Computed values

Crystal, Symmetry, Method, Lowest ω_opt(Γ) (< 0 if imaginary) [1/cm]
tetragonal ordered Zr0.5Ti0.5PtSi, "P-4m2, No. 115", PBEsol, 104.8